DFT results

Sr2Mg6Zn3 intermetallic in No. 189 was studied in DFT (r2SCAN), where its volume equals 25.8 Å³ per atom.